First-principles data

According to SCAN, MgPdCuGe [F-43m] has a mean atomic volume of 14.4 Å³/atom.
At the DFT-LDA level, Ti2WC2Si [P3m1] shows a theoretical band-gap energy of 0.00 eV.
According to r2SCAN meta-GGA, TiCoGe [P-62m] (-2.4% uniaxial strain along [11-20]) has a theoretical band-gap energy of 0.00 eV.
At the HSE06 hybrid DFT level, Sc<sub>6</sub>Sn<sub>2</sub>C [Fm-3m] (with the lattice vectors of Sc<sub>6</sub>Sn<sub>2</sub>O) shows a N(E) within ~0.2 eV of E<sub>F</sub> of 0.799 states/eV per atom.